LAK with a full core hole on r2SCAN geometries gives an O atom (neighbours Ga at 1.84 Å (which has 5 O), Ga at 1.87 Å (4 O)) in amorphous In-Ga-Zn-O (In:Ga:Zn = 2:3:1) (no defects, quench #5, broadening = 1 eV, energy calibrated to expt. ZnO peak) (remark: not checked against measurements; a learned potential made the glass) a peak cross-section of the O K-edge absorption (1st of 3 peaks) of 1.39 Mb, a peak cross-section of the O K-edge absorption (2nd of 3 peaks) of 0.64 Mb and a peak cross-section of the O K-edge absorption (3rd of 3 peaks) of 0.41 Mb.